Computed values

sodium rhenate(VII) (space group I4₁/a) ((001)-plane biaxial strain: +1.2%) was studied in WC, where its hole mass (harmonic mean over directions) equals 3.056 m_e, its energy relative to the unstrained cell equals 0.488 meV/atom and its mean in-plane stress, positive in tension equals 0.586 GPa.
Within PBEsol, Hf₃N₈Nb₅ (space group Pmm2) is found to have a density of states within about 0.4 eV of the Fermi level of 0.305 states/eV per atom.
Within WC, Cu2Cd3P10 (space group R3m) is found to have a calculated band gap of 0.8 eV.
Within r²SCAN+rVV10, SnCdSeTe (space group Pm) is found to have a density of 6.586 g/cm³, a mean distance to the nearest neighbour of 2.880 Å, a lattice constant a of 4.312 Å, a lattice constant b of 4.259 Å, a lattice constant c of 12.02 Å and a β of the conventional cell of 90.02 °.
Within LDA, CdIMnP (space group Cm) ((001)-plane biaxial strain: +2%) is found to have a magnetic moment of 0.0 μB per atom.
As₂B₄NP (space group P4̄2m) was studied in PBEsol (remark: doubtful: the gap is so narrow that the bands may be inverted), where its electron effective mass equals 0.34 electron masses.
Within PET-OMat-S+D3(BJ) (machine-learned potential), Hf3ZrS5Se3 (space group Cm) (-1% biaxial strain in the (100) plane) is found to have a volume of 22 Å³ per atom.
NbNiSi₄ (space group F222) was studied in optB88-vdW, where its calculated band gap equals 0.0 eV.
AsPPbZn (space group P3m1) was studied in MACE-MPA-0 (machine-learned potential), where its formation energy equals 0.0 eV per atom.
Within LDA, BiSbSe3 (space group C2/m) is found to have a hole mass (harmonic mean over directions) of 0.517 m_e.
Within PET-OMat-S (machine-learned potential), AsFeGaMn (space group P2₁) ((010)-plane biaxial strain: +0.75%) is found to have a volume of 13 Å³ per atom.
Zr2CAl MAX phase (space group P63/mmc) was studied in r²SCAN, where its volume equals 17 Å³ per atom.
Within PET-OMat-S (machine-learned potential), ordered ZnSe₀.₅Te₀.₅ (space group P3m1) is found to have a lowest optical phonon at the zone centre (negative if imaginary) of 43.27 cm⁻¹.
Ga₃InMg₂O₈ (space group R3̄m) ((0001)-plane biaxial strain: -1.6%) was studied in PBEsol, where its lattice constant a equals 5.880 Å, its lattice constant c equals 15.15 Å, its density equals 5.497 g/cm³, its mean distance to the nearest neighbour equals 1.987 Å, its shortest distance from Ga to its first shell of neighbours equals 1.989 Å and its longest distance from Ga to its first shell of neighbours equals 2.032 Å.
Within RPBE, Al₈C₃Si₃ (space group Cm) ((001)-plane biaxial strain: +1%) is found to have a density of states within about 0.4 eV of the Fermi level of 0.187 states/eV per atom.
Within PBE0@PBE, CuPt-ordered GaAlAs2 (space group R3m) (at 0.5 GPa) is found to have a calculated band gap of 2.3 eV.